First-principles data

monoclinic WTaGeSi3 in Cm, #8
functional: r²SCAN
mean distance between the tantalum site and the 10 closest atoms: 2.692 Å